First-principles data

crystal & space group & system & experiment & method & remark & result \\
\hline
trigonal MgPbSnTe$_{3}$ & P3m1 & +3% strain along [0001], no Poisson relaxation & - & rMGGAC & doubtful: the run may have ended in a false, metastable or unconverged electronic or spin state & calculated smallest direct gap 1.248 eV \\
Pt2CoNiAl6 & Pm & +4.5% biaxial strain in the (001) plane, other dimensions held & - & r2SCAN & - & mean distance to the nearest neighbour 2.509 Å; shortest distance from Pt to its first shell of neighbours 2.555 Å; longest distance from Pt to its first shell of neighbours 3.025 Å \\
rhombohedral S & R-3 & +1.5% biaxial strain in the (0001) plane & - & HSE06+D3 & doubtful & hole mass (harmonic mean over directions) 2.855 m_e \\
hexagonal Sn$_{6}$CuTeSe & P$\bar{6}$ & - & - & HISS+SOC & - & density of states within about 0.2 eV of the Fermi level 0.397 states/eV per atom \\
BaLuTe2Br & P4/mmm & - & - & WC & without LO-TO splitting & highest zone-center phonon 226 cm⁻¹ \\
tetragonal VCr$_{7}$ & I4/mmm & under an applied pressure of 6 GPa & - & HSE06 & - & density of states within about 0.2 eV of the Fermi level 0.422 states/eV per atom \\
CrGaF6 & P3 & - & - & PBEsol+DMFT & - & largest lasting moment of a d shell in the paramagnet 2.943 μB; largest instantaneous moment of a d shell 3.023 μB \\
tetragonal LaNiAs$_{2}$ & P4/nmm & - & - & PBEsol & - & calculated band gap 0.00 eV \\
trigonal NbNi$_{2}$Rh$_{3}$Al$_{2}$ & P3m1 & - & - & MS-B86bl & - & calculated band gap 0.00 eV \\
C4N5Se3 & P-1 & +2% biaxial strain in the (001) plane & - & r²SCAN+rVV10 & - & volume 14.8 Å³ per atom \\
rocksalt CdSe & - & [110], [001] shear strain component = +3.6% & - & r2SCAN & - & energy relative to the unstrained cell 2.878 meV/atom; shear stress 1.104 GPa; mean Fermi velocity 3.007 10⁵ m/s \\
In3GaAs4 & I4/mmm & -1.6% biaxial strain in the (001) plane & - & PBEsol & - & volume 21.2 Å³ per atom \\
tetragonal In$_{2}$GeO & I$\bar{4}$2d & - & - & PBEsol & - & volume 21.6 Å³ per atom \\
trigonal Ti$_{3}$Pt$_{2}$NiSi$_{3}$ & P3m1 & - & - & PET-OMat-S (machine-learned potential) & - & bulk modulus 159 GPa \\
SrZrSbPO₈ & Cm & cell parameters taken from SrZrSbAsO₈ & - & WC & - & electron effective mass 0.87 electron masses \\
hexagonal Cu$_{7}$Ag & P$\bar{6}$m2 & - & - & PBEsol+SOC & - & calculated band gap 0.00 eV \\
Al4N2PAs & R3m & +3.6% biaxial strain in the (11-20) plane & - & PBEsol & - & volume 16.0 Å³ per atom \\
orthorhombic TiPdGe & Pnma & -1.5% (100) biaxial strain, out-of-plane dimension fixed & - & LDA & - & density of states within about 0.4 eV of the Fermi level 0.415 states/eV per atom; energy relative to the unstrained cell 10.09 meV/atom; mean in-plane stress, positive in tension -7.160 GPa \\
orthorhombic Li$_{2}$GaAlO$_{4}$ & Pmn2$_{1}$ & - & - & rSCAN & - & electron effective mass 0.43 electron masses \\
monoclinic RhSnTe & P2$_{1}$/c & ε$_{biax}$ = +1.5% in the (010) plane & - & HSE06 & - & volume 22.6 Å³ per atom \\
WRu6Ti5 & Cmmm & - & - & r2SCAN & - & formation energy -0.66 eV per atom \\
cubic LaNi$_{4}$Ag & F$\bar{4}$3m & - & - & PET-OMat-S (machine-learned potential) & - & bulk modulus 120 GPa \\
trigonal CdBi$_{2}$O$_{6}$ & P$\bar{3}$1m & - & - & PET-OMat-S (machine-learned potential) & - & elastic constant C44 27.70 GPa; Poisson's ratio (Hill average) 0.329; longitudinal speed of sound in a polycrystal 4.179 km/s; transverse speed of sound in a polycrystal 2.112 km/s; elastic Debye temperature 286.2 K \\
monoclinic Sn$_{3}$HfSSe$_{7}$ & Cm & under uniaxial strain of +0.5% in the [010] direction & - & r²SCAN+rVV10 & - & longest distance from Sn to its first shell of neighbours 2.763 Å; mean transverse strain -0.146 % \\
tetragonal Ir$_{2}$Si$_{3}$ & P$\bar{4}$c2 & - & - & MACE-MPA-0 (machine-learned potential) & without LO-TO splitting & highest zone-center phonon 440 cm⁻¹ \\
ScInAl2N4 & C2/m & - & - & r2SCAN & doubtful: two programs disagree under PBEsol & hole mass (harmonic mean over directions) 0.571 m_e \\
β-cristobalite SiO$_{2}$ & I$\bar{4}$2d & - & SiO2 (amorphous): Young's modulus 70 GPa (293 K); SiO2 (amorphous, fused silica): shear modulus 31.2 GPa (listed as c44 of the isotropic solid) & MACE-MPA-0 (machine-learned potential) & - & shear modulus (Hill average) 30.12 GPa; Young's modulus (Hill average) 64.38 GPa; elastic constant C11 89.43 GPa; elastic constant C12 -40.70 GPa; elastic constant C13 14.05 GPa; elastic constant C33 86.52 GPa \\
Ta4AuC2P & P-6m2 & - & - & PET-MAD-S 1.6 (machine-learned potential) & - & lowest optical phonon at the zone centre (negative if imaginary) 66.60 cm⁻¹ \\
MnRh2In & P4/mmm & -2% biaxial strain in the (001) plane & - & AM05 & - & magnetic moment 1.10 μB per atom \\
trigonal SrBi$_{2}$O$_{6}$ & P$\bar{3}$1m & under an applied pressure of 7.5 GPa & SrBi2O6 (P-31m) at ambient pressure: optical gap 2.0 eV (diffuse reflectance) & DD-RSH-CAM & - & calculated band gap 4.24 eV \\
Mo2 Re1 S4 Se2 & Cm & +0.75% isotropic strain within the (001) plane & - & rev-vdW-DF2 & - & energy relative to the unstrained cell 0.501 meV/atom; mean in-plane stress, positive in tension 0.679 GPa \\
Ti2IrAl5 & C2/m & - & - & PBEsol & without LO-TO splitting & highest zone-center phonon 401 cm⁻¹ \\